Simulation summary

According to r2SCAN+rVV10 with HSE06 band edges, cubic strontium oxide (100) covered by L12 CuAu3(100) (remark: this method failed a lab check: a barrier's change between two metals on one substrate) has an electron Schottky barrier of 2.49 eV and a hole Schottky barrier of 2.29 eV. At the r2SCAN+rVV10 level, P42/mnm RuO2(101) on R-3c GaF3(11-20) (remark: this method failed a lab check: work of separation) shows an interfacial work of separation of 2.00 J m-2.